InAsO4 in I-4 | r²SCAN | E_f -1.48 eV per atom; vs observed: InAsO4 (phase not stated): formation enthalpy -233.8 kcal/mol (298 K)
Na2HgS2 in I4/mmm | GGA-PBEsol | E_f -0.77 eV per atom